First-principles data

HSE06 hybrid DFT run on S2Zr, substitutional selenium on the sulfur site in a sheet, 5.56% Se finished: vertical distance between the top and bottom atoms = 3.064 Å, mean distance between the dopant and its 3 nearest neighbours = 2.694 Å, ΔA_atom/A_atom = 0.456 %
MS1 run on ordered YSe0.75S0.25 [No. 221], substitutional titanium on the yttrium site (next to 6 Se), 1 in 16 (remark: doubtful: it includes the strain energy of another functional's geometry) finished: energy of substitution = 2.0 eV
HISS run on Zr2Co2Al [Immm], (010) surface, 13.0 Å film (remark: doubtful: it includes the strain energy of another functional's geometry) finished: surface energy γ = 2.2 J m⁻²
TM run on CuO3Si [No. 51], substitutional germanium on the oxygen site (2-fold site), 1 in 24 (remark: not the ground state; doubtful: it includes the strain energy of another functional's geometry) finished: energy of substitution = 7.1 eV